Computed values

pseudomorphic Re overlayer on V(110) by PBEsol (remark: the same calculation in r2SCAN+rVV10 missed its lab check on wetting) => film growth energy per atom for ML 1 with unstrained bulk metal as the reference (negative sign = wetting) -0.19 eV, ΔE$_f$ (ML 2) per atom vs. unstrained bulk metal 0.53 eV, ΔE$_f$ (ML 3) per atom vs. unstrained bulk metal 0.32 eV, excess surface energy of the monolayer-covered substrate over the bare substrate, bulk-metal reference -0.49 J/m², per-atom atomization energy of the first adsorbed monolayer, to free atoms and the bare substrate 8.98 eV, burial energy per atom of the first monolayer, below the substrate's top layer -0.15 eV